First-principles data

| compound | symmetry | system | method | result |
|---|---|---|---|---|
| SnSiO4 | Cmmm | +1.6% biaxial strain in the (100) plane, other dimensions held | DFT-PBE | strain energy per atom 8.193 meV atom⁻¹; half-trace of the in-plane stress tensor (compression negative) 8.081 GPa |
| P-AuBr | - | - | vdW-DF-C09 | electron effective mass m* 0.58 m_e |